{"compound": "pyridine adsorbed on hydroxylated monoclinic HfO2(001), with 7.6 bridging OH per nm²", "system": "molecular adsorption, coverage 0.95 nm⁻²", "method": "r2SCAN+rVV10", "closest bonding distance of adsorbate N to surface Hf [Å]": 2.42}